Calculated properties

Calculations on half-Heusler TiIrAs with hybrid DFT (HSE06) yield a volume of 16.9 Å³/atom. Calculations on Ti3SO5 [P31m] with DFT (LDA) yield a volume of 13.1 Å³/atom.